Computed values

GGA-PBEsol run on Σ5 (210) symmetric tilt grain boundary about the [001] axis in L12 Al3Sc, with Ti substituting for Sc, solute coverage 0.89 atoms/nm² (remark: not checked against measurements) finished: segregation energy from the same sort of site in bulk Al3Sc (negative if bound) (most stable site) = -0.06 eV